| Compound | Space group | Case | Functional | Result |
|---|---|---|---|---|
| CuAu8Ge2 | No. 12 | (010) surface plane, film 16.0 angstroms in thickness | HSE | theoretical energy band gap 0.00 eV |
| BaScAuTe3 | P21/m | (001) surface, 9.6 Å film | rev-vdW-DF2 | IP 4.86 eV |